Formula; Space group; System; Method; Remark; Energy relative to the Cmm2 phase (form 1) [meV per atom]
WMoO6; Cmm2; started as Cmm2 (form 2); RPBE; doubtful: it includes the strain energy of another functional's geometry; 0.050